DFT results

At the r2SCAN meta-GGA level, a neutral Sb vacancy (site 3 of 7) in Ga4Al3Sb7 [R3m] (42-atom cell) shows an average outward movement of the atoms coordinating the defect site of -0.501 Å and a displacement d$_{max}$ of the most displaced host atom of 0.826 Å.
At the revPBE level, the (100) face of zirconium titanium cobalt silicide ZrTiCoSi$_{2}$ [I$\bar{4}$m2, #119] (7.5-Å-thick slab) (remark: doubtful: it includes the strain energy of another functional's geometry) shows a specific surface energy of 1.71 J/m2.